{"compound": "CeYO2I2", "space_group": "P4mm", "method": "r²SCAN+rVV10", "O 2p orbital occupancy per atom": 4.8, "DOS-weighted average of E − E_VBM over occupied O 2p states [eV]": -5.01, "I 5p orbital occupancy per atom": 5.3, "DOS-weighted average of E − E_VBM over occupied I 5p states [eV]": -3.68}
{"compound": "LaCuZn", "space_group": "Pmma", "method": "r²SCAN", "atomic volume [A^3/atom]": 22}
{"compound": "C16H23N3O6", "space_group": "P1", "method": "r²SCAN+rVV10", "compression modulus [GPa]": 14}
{"compound": "Ti5NbCo6", "space_group": "Immm", "method": "r²SCAN", "atomic volume [A^3/atom]": 14}
{"compound": "Mg3RuAg2In3", "space_group": "P-62m", "method": "r²SCAN", "In 5p orbital occupancy per atom": 2.7, "DOS-weighted average of E − EF over occupied In 5p states [eV]": -3.04}
{"compound": "Au5Zn4Bi", "space_group": "P4/mmm", "method": "r²SCAN", "L* (CIELAB colour)": 90, "color coordinate a*": 0.00, "b* value": 0.00, "C*ab": 0.00}
{"compound": "Ag3Au8Zn2", "space_group": "Cmmm", "method": "r²SCAN", "interband contribution to ε2 at 0.5 eV": 97, "interband contribution to ε2 at 0.75 eV": 54, "interband contribution to ε2 at 1 eV": 34, "interband contribution to ε2 at 1.25 eV": 28, "interband contribution to ε2 at 1.5 eV": 20, "interband contribution to ε2 at 2 eV": 9.6}
{"compound": "Nb4V2Si5", "space_group": "Ibam", "method": "r²SCAN", "orbital-resolved DOS at EF for Nb 4d (eV⁻¹ per Nb atom)": 0.82, "orbital-resolved DOS at EF for V 3d (eV⁻¹ per V atom)": 1.03, "orbital-resolved DOS at EF for Si 3p (eV⁻¹ per Si atom)": 0.098}
{"compound": "ordered CaPd2Sn0.5Ge1.5", "space_group": "P-4m2", "method": "r²SCAN", "Drude plasma frequency [eV]": 5.03, "RMS Fermi velocity [×10⁵ m/s]": 6.72, "ρλ [×10⁻¹⁶ Ω m²]": 13.3, "plasma frequency along the direction where it is lowest [eV]": 2.73, "ωp,max [eV]": 5.85, "ρλ product along the best axis [×10⁻¹⁶ Ω m²]": 9.77}
{"compound": "Cs2AgLuCl6", "space_group": "Fm-3m", "method": "r²SCAN+rVV10", "atomic volume [A^3/atom]": 29}
{"compound": "Mn2P4O13", "space_group": "C2/c", "method": "r²SCAN+U+rVV10", "average atomic basin volume of manganese from Bader analysis [Å3]": 8.4, "average atomic basin volume of phosphorus from Bader analysis [Å3]": 2.8, "average atomic basin volume of oxygen from Bader analysis [Å3]": 15.4}
{"compound": "ordered Ge0.75Si0.25O2", "space_group": "P3_221", "method": "r²SCAN", "elastic tensor component C11 [GPa]": 67.7, "elastic tensor component C12 [GPa]": 22.5, "elastic tensor component C13 [GPa]": 25.0, "elastic tensor component C33 [GPa]": 113, "elastic tensor component C44 [GPa]": 40.3, "elastic tensor component C14 [GPa]": -3.0}